First-principles data

* MoZrSi in P-62m, #189: optPBE-vdW electronic DOS in a window of about ±0.2 eV centered on the Fermi energy 1.096 states/eV per atom